DFT results

formula; case; method; remark; IR intensity per cell with the field normal to the surface [km/mol]
SiO2(101) (α-cristobalite, 4.9 single silanols/nm²); "band of the bend of OH bonded to Si (mixed with the Si-O stretch of OH bonded to Si; the higher in wavenumber of 2 such; one mode per cell) at the reacting site before the step O-HfCl3* + N2H4 → O-HfCl2(NHNH2)* + HCl (earlier: HfCl4 binds at O-H and loses Cl as HCl), 1.6 nm² cell"; rev-vdW-DF2; not checked against measurements; 48
Si(110) slab with H atoms on the remaining surface sites; band of the Si-H stretch of SiH bonded to Ge and two Si (one mode per cell) at the reacting site after the step GeH4(g) → GeH3* + H* (at two bonded surface atoms (bare Ge and bare Ge)), 1.3 nm² cell; r2SCAN+rVV10; "not checked against measurements; the product may have lower forms"; 9.1
NH2/NH-terminated β-Si3N4(0001) (6.0 NH2 nm⁻², 6.0 NH nm⁻²); band of the N-H stretch of weakly hydrogen-bonded NH bonded to two Si (one mode per cell) at the reacting site after the step N-H* + SiHCl3 → N-SiHCl2* + HCl, 1.5 nm² cell; DFT-PBEsol; "not checked against measurements; the product may have lower forms"; 19
a-InGaZnO4 terminated by OH at an areal density of 6.9 nm⁻²; band of the Ga-O stretch of OH bonded to Ga (one mode per cell) at the reacting site before the step O-SiH3* + H2O → O-SiH2(OH)* + H2 (earlier: SiH3(NiPr2) binds at O-H and loses NiPr2 as HNiPr2), 1.2 nm² cell; DFT-PBEsol; "not checked against measurements; one small patch, and a learned potential made the glass"; 9.4